First-principles data

| Compound | System | Functional | Remark | Result |
|---|---|---|---|---|
| β-Si3N4(0001) with 6.0 NH2 and 6.0 NH per nm² | band of the twist of NH2 bonded to Hf and Si (mixed with the wag of NH2 bonded to Hf and Si; the higher in wavenumber of 2 such; one mode per cell) at the reacting site before the step N-H* + N-Hf(NH2)3* → (N)2Hf(NH2)2* + NH3 (earlier: HfCl4 binds at N-H and loses Cl as HCl, then NH3 replaces the grafted group's Cl with NH2, releasing HCl (three times)), 1.5 nm² cell | r2SCAN+rVV10 | such values missed their lab check in r2SCAN+rVV10 | harmonic normal-mode frequency 1034 1/cm |
| hydroxyl-covered monoclinic ZrO<sub>2</sub>(-111) with a bridging OH density of 4.5 × 10¹⁴ cm⁻² | surface Zr atom (bonded to 6 O, and to O of the adsorbate; 1.2 Å below the adsorbate-free surface's top heavy atom) beside intact adsorbed AlMe2(OiPr), coverage 0.75 per nm² | PBEsol ΔSCF on r2SCAN+rVV10 geometries | its lab check passed, but had no case like this; a bond of the surface opens; less sure for a transition metal in a compound | Zr 3d5/2 binding energy shift relative to the substrate peak 0.17 eV |